Simulation summary

## NiAu4Cu2 (I4/mmm)
SevenNet-0 (machine-learned potential) results
remark: without LO-TO splitting
highest phonon wavenumber at q = 0 (without LO–TO splitting): 218 cm⁻¹

## TiMnRhSn (F-43m)
MACE-MPA-0 (machine-learned potential) results
remark: without LO-TO splitting
highest phonon wavenumber at q = 0 (without LO–TO splitting): 214 cm⁻¹

## HfZrNi4Al2 (P-6m2)
DFT-PBEsol results
remark: without LO-TO splitting
highest phonon wavenumber at q = 0 (without LO–TO splitting): 362 cm⁻¹

## Al4AsSb3 (P-4m2)
DFT-PBEsol results
remark: without LO-TO splitting
highest phonon wavenumber at q = 0 (without LO–TO splitting): 345 cm⁻¹

## ZrRuCoSi2 (I-4m2)
DFT-PBEsol results
remark: without LO-TO splitting
highest phonon wavenumber at q = 0 (without LO–TO splitting): 509 cm⁻¹

## V2Ni (Fmmm), +1% biaxial strain in the (010) plane
DFT-PBEsol results
remark: without LO-TO splitting
highest phonon wavenumber at q = 0 (without LO–TO splitting): 282 cm⁻¹

## Zn2SiSeS3 (P1)
DFT-PBEsol results
remark: without LO-TO splitting
highest phonon wavenumber at q = 0 (without LO–TO splitting): 509 cm⁻¹

## Sc2SeI4 (I4/mmm)
PET-OMAD-S (machine-learned potential) results
remark: without LO-TO splitting
highest phonon wavenumber at q = 0 (without LO–TO splitting): 134 cm⁻¹

## CsK2I3 (P-3m1)
DFT-PBEsol results
remark: without LO-TO splitting
highest phonon wavenumber at q = 0 (without LO–TO splitting): 123 cm⁻¹

## Ruddlesden-Popper Ba2ZrO4 (I4/mmm), -4.5% biaxial strain in the (001) plane, other dimensions held
DFT-PBEsol results
remark: without LO-TO splitting
highest phonon wavenumber at q = 0 (without LO–TO splitting): 690 cm⁻¹

## ZnBiAsSe (R3m)
DFT-PBEsol results
remark: without LO-TO splitting
highest phonon wavenumber at q = 0 (without LO–TO splitting): 230 cm⁻¹

## Co2AlSi2 (P-3m1), -0.75% biaxial strain in the (10-10) plane
DFT-HSE06 results
remark: without LO-TO splitting
highest phonon wavenumber at q = 0 (without LO–TO splitting): 456 cm⁻¹

## TiCo2Si (Fm-3m)
DFT-HSE06 results
remark: without LO-TO splitting
highest phonon wavenumber at q = 0 (without LO–TO splitting): 315 cm⁻¹

## Y2AsN (P4/mmm), at 2.5 GPa
DFT-PBEsol results
remark: without LO-TO splitting
highest phonon wavenumber at q = 0 (without LO–TO splitting): 304 cm⁻¹

## cesium lead bromide (I4/mcm)
DFT-r2SCAN results
remark: without LO-TO splitting
highest phonon wavenumber at q = 0 (without LO–TO splitting): 156 cm⁻¹

## LuNi2Si2 (I4/mmm), -2% uniaxial strain along [100]
PET-OMat-S (machine-learned potential) results
remark: without LO-TO splitting
highest phonon wavenumber at q = 0 (without LO–TO splitting): 432 cm⁻¹